Simulation summary

Calculations on a Zr atom (bonded to 6 O at 2.01 to 2.16 Å; 1.6 Å into the orthorhombic Hf0.5Zr0.5O2 from the interface) in a stack of orthorhombic Hf0.5Zr0.5O2(100) slab supported on non-crystalline Al2O3 with HSE06 (remark: one small model of the interface; the alloy is an ordered stand-in) yield a ground-state IAO charge of Zr of 1.59 e. With HSE06, we obtain for a Zr atom (bonded to 6 O at 1.95 to 2.21 Å; 0.1 Å into the amorphous ZrO2 from the interface) in a stack of amorphous SiO2 with an amorphous ZrO2 overlayer (remark: one small model of the interface) a ground-state IAO charge of Zr of 1.66 e. Calculations on a Zr atom (bonded to 6 O at 2.04 to 2.25 Å; 2.3 Å from the defect's centre; 1.0 Å into the orthorhombic Hf0.5Zr0.5O2 from the interface) at an O vacancy (charge -1; spin moment 1 μB; 0.3 Å into the orthorhombic Hf0.5Zr0.5O2 from the interface) in a stack of orthorhombic Hf0.5Zr0.5O2(100) slab supported on non-crystalline SiO2 with HSE06 (remark: one small model of the interface; the alloy is an ordered stand-in) yield a ground-state IAO charge of Zr of 1.49 e. With HSE06, we obtain for a Zr atom (bonded to 1 H at 1.89 Å and 6 O at 2.08 to 2.33 Å; bonded to the added H; 1.6 Å into the amorphous ZrO2 from the interface) at interstitial H (charge -1; 0.3 Å into the amorphous ZrO2 from the interface) in a stack of amorphous Al2O3 with an amorphous ZrO2 overlayer (remark: one small model of the interface) a ground-state IAO charge of Zr of 1.52 e. Calculations on a Zr atom (bonded to 7 O at 1.96 to 2.42 Å; 0.3 Å into the amorphous SiO2 from the SiO2/Hf0.5Zr0.5O2 interface nearest the channel's lower face) in a stack of Hf0.5Zr0.5O2/SiO2 bilayer on (001) silicon with HSE06 (remark: one small model of the interface) yield a ground-state IAO charge of Zr of 1.66 e.